Simulation summary

Crystal  Space group  Case  Theory  Remark  ²⁹Si Fermi contact term [MHz]  Axial component b of the ²⁹Si hyperfine tensor (A∥ = a + 2b) [MHz]
Si  -  Au(Si) defect, charge +1, spin 1, about Cs symmetry, nucleus: Si with 4 Si at 2.34 to 2.36 Å, 3.88 Å from the atom with the most spin, mean of 2 alike  r2SCAN on HSE06 geometries  the ground state is unsure; the isotropic part lacks core polarization  -7.17  -2.00
beta-Si3N4  P63/m  P on Si's site next to a vacancy of N, charge +1, spin 1/2, on the N site with 3 Si at a mean 1.74 Å, about C1 symmetry, nucleus: Si with 4 N at 1.73 Å, 5.89 Å from the atom with the most spin  PBEsol on HSE06 geometries  this charge is never the stable one; the isotropic part lacks core polarization  -16.1  -1.48
4H-SiC  -  v(Si)-F(C), 4H polytype, charge +2, spin 3/2, on the hexagonal site of Si and the quasi-cubic site of C, about Cs symmetry, nucleus: Si with 4 C at 1.84 to 1.89 Å, 1.84 Å from the atom with the most spin  PBEsol on HSE06 geometries  a state with opposed spins is lower; not HSE06's ground state; the isotropic part lacks core polarization  8.93  0.12